Computed values

At the r2SCAN meta-GGA level, an Ag interstitial in MgB9N (space group R-3m) shows a binding energy (BE) of one additional Ag atom of -6.14 eV, a lattice volume expansion due to a single silver interstitial of 15.1 Å^3 and a M_tot(host cell + one Ag atom) − M_tot(host cell) of 0.00 μB.

According to r2SCAN+rVV10, an Ag interstitial in KBS2 (space group R-3c) has a binding energy (BE) of one additional Ag atom of -2.10 eV, a lattice volume expansion due to a single silver interstitial of 8.4 Å^3 and a M_tot(host cell + one Ag atom) − M_tot(host cell) of 1 μB.